Compound & Space group & Case & Functional & Remark & Isotropic ³¹P hyperfine coupling a [MHz] & Axial ³¹P hyperfine coupling b (A∥ = a + 2b) [MHz] \\
\hline
zinc-blende GaP & #216 & Ga-site Sb (Sb_Ga), charge -1, spin 1/2, about C3v symmetry, nucleus: P with 4 Ga at 2.36 to 2.37 Å, 6.65 Å from the atom with the most spin, mean of 3 alike & r2SCAN on HSE06 geometries & the isotropic part lacks core polarization & 33.2 & 2.13 \\
zinc-blende InP & F-43m & Si on P's site, charge 0, spin 1/2, about Cs symmetry, nucleus: P with 4 In at 2.55 to 2.57 Å, 4.16 Å from the atom with the most spin & DD-PBE0 on HSE06 geometries & sensitive to the k-mesh; the isotropic part lacks core polarization & 6.42 & 10.2 \\
HfSiO4 & #141 & defect pair of Si-site P and Si-site P (P_Si–P_Si), charge +1, spin 1/2, about C1 symmetry, nucleus: P with 4 O at 1.60 to 1.68 Å, part of the defect and with the most spin & r2SCAN on HSE06 geometries & this charge is never the stable one; the isotropic part lacks core polarization & 2948 & 128 \\